Calculated properties

Cu2CdSiS2Se2 [Fmm2] was studied in DSH, where its calculated energy gap equals 2.37 eV.
Within DFT-HSE06, Cd3ZnTe4 [Cm] is found to have a unit-cell parameter a of 16.93 Å, a b lattice parameter of 4.554 Å, a length of lattice vector c of 7.905 Å, a ρ_calc of 5.621 g/cm^3, an average nearest-neighbour interatomic distance of 2.755 Å and a conventional unit-cell parameter β of 117.7 degrees.
Within SevenNet-l3i5 (machine-learned potential), NaZnSO4F [C2/c] is found to have an atomic volume of 12.2 Å3/atom.
LiAlS2 [P-4m2] was studied in DFT-PBEsol, where its static dielectric constant equals 6.9.
MgAg2 [C2/c] was studied in DFT-PBEsol, where its mean bond length between the Ag site and its 10 nearest neighbours equals 2.868 Å.
Within DFT-PBEsol, LaYCuZn [P4mm] (on the lattice of LaYAuZn) is found to have an electronic DOS in a window of about ±0.2 eV centered on the Fermi energy of 1.002 states/eV per atom, an average Fermi velocity of 2.915 10⁵ m/s, a directionally averaged bare plasma frequency of 3.874 eV, an unscreened plasma energy in the basal plane of 4.042 eV, a free-carrier plasma energy in the c direction of 3.514 eV and a direction-averaged ρλ of 13.20 10⁻¹⁶ Ω m².
BaYAgSTe2 [Cmcm] was studied in DFT-PBEsol, where its effective mass of electrons equals 0.47 m_e.
LaNiAl3 [I4mm] was studied in DFT-r2SCAN, where its ρ(300 K) equals 23.1 μΩ cm.
Within PET-OMAD-S+D3(BJ) (machine-learned potential), WSeS [P-3m1] (superlattice period 4 + 4) is found to have an orientation-averaged phonon thermal conductivity at 300 K of 69.07 W/m·K, a lattice contribution to the thermal conductivity normal to the c axis at 300 K of 102.3 W/m·K, a c-axis lattice thermal conductivity at 300 K of 2.527 W/m·K and a lattice thermal conductivity (κxx + κyy + κzz)/3 at 300 K with one isotope per element of 82.13 W/m·K.
Within DFT-PBEsol, ZrTiCuIn [P4mm] is found to have a ρ0λ within the basal plane of 11.06 10⁻¹⁶ Ω m², a ρλ along the c-axis of 25.53 10⁻¹⁶ Ω m², a Voigt-Reuss-Hill Poisson ratio ν_VRH of 0.325, a speed of sound (longitudinal, polycrystalline) of 4.900 km/s, an aggregate shear-wave velocity VS of 2.494 km/s and a ΘD (elastic) of 320.5 K.
ordered Sc0.75In0.25N [Pm-3m] (under 6 GPa pressure) was studied in DFT (LDA), where its atomic volume equals 11.0 Å3/atom.
Within DFT (LDA), BiO2 [C2/c] (-2.4% uniaxial deformation along [100]) is found to have a frequency of the lowest Γ-point optical mode (negative values denote imaginary frequencies) of 61.05 cm-1.
SrBa2PbTeSe3 [Pm] was studied in DFT-HSE06 (remark: without LO-TO splitting), where its highest-frequency Γ mode without LO–TO splitting equals 145 cm-1.
Within DFT-PBEsol, In2GaAl2Sb5 [I-4m2] is found to have a single-crystal elastic constant C33 of 71.61 GPa, a single-crystal elastic constant C44 of 32.59 GPa, a Voigt-Reuss-Hill Poisson ratio ν_VRH of 0.276, a HV (empirical estimate) of 3.861 GPa, a speed of sound (longitudinal, polycrystalline) of 4.013 km/s and an aggregate shear-wave velocity VS of 2.232 km/s.
Ca2ScSe3 [Immm] was studied in rVV10, where its atomic volume equals 24.2 Å3/atom.
Within PET-OMat-S (machine-learned potential), LuZr3In2 [P-3m1] (cell parameters taken from HfZr3In2) (remark: without LO-TO splitting) is found to have a highest-frequency Γ mode without LO–TO splitting of 196 cm-1.
Within DFT-PBEsol, Hg4OTe3 [P3m1] is found to have an electronic DOS in a window of about ±0.2 eV centered on the Fermi energy of 0.149 states/eV per atom.
Within DFT-PBEsol, Lu2SnSe [R-3m] is found to have an incompressibility of 67 GPa.
Within PET-OMAD-S (machine-learned potential), KTe [Pbam] (remark: without LO-TO splitting) is found to have a highest-frequency Γ mode without LO–TO splitting of 149 cm-1.
SnSTe [C2/m] (-1.6% biaxial strain in the (100) plane) was studied in r2SCAN+rVV10, where its electronic DOS in a window of about ±0.2 eV centered on the Fermi energy equals 0.173 states/eV per atom, its elastic strain energy equals 5.150 meV per atom and its mean in-plane normal stress in the tension-positive convention equals -1.783 GPa.
Within r2SCAN+rVV10, VMnIrNi [Pmmm] (remark: doubtful) is found to have an atomic volume of 12.6 Å3/atom.
PtCuAl [Imm2] was studied in DFT-r2SCAN, where its atomic volume equals 13.5 Å3/atom.
GeSi6C [R3m] (under 15 GPa pressure) was studied in DFT-r2SCAN (remark: without LO-TO splitting), where its highest-frequency Γ mode without LO–TO splitting equals 816 cm-1.
HfTiSe2Te2 [P-3m1] (+1.5% uniaxial strain along [11-20]) was studied in r2SCAN+D3(BJ), where its atomic volume equals 26.1 Å3/atom.
LaCeIr2Ga6 [Amm2] (under biaxial strain of +1% in the (001) plane) was studied in HISS, where its calculated energy gap equals 0.00 eV.
Within optB86b-vdW, MnPd2Pb [Fm-3m] (on the lattice of MnPd2Sn) is found to have a calculated energy gap of 0.00 eV.
Within DFT-r2SCAN, CuMoO4-III (under biaxial strain of -4.5% in the (010) plane) (remark: not the ground state) is found to have an out-of-plane strain ε⊥ for the (010) orientation of 4.217 %.
In4SeS3 [Cm] (+1% biaxial strain in the (100) plane) was studied in r2SCAN+D3(BJ), where its atomic volume equals 27.7 Å3/atom.
Within DD-RSH-CAM, HgCN2 [P21/c] (+2.4% uniaxial strain along [001]) is found to have a calculated lowest direct bandgap of 4.313 eV.
TiRhCu2 [P4/nmm] was studied in DFT-PBEsol, where its atomic volume equals 13.1 Å3/atom.
Within DFT-PBEsol, YSc2InN4 [Pmmm] (+1.5% biaxial strain in the (010) plane) is found to have an atomic volume of 12.6 Å3/atom.
Within MACE-MPA-0+D3(BJ) (machine-learned potential), Na3LiCl3Br [P4/mmm] is found to have an atomic volume of 21.5 Å3/atom.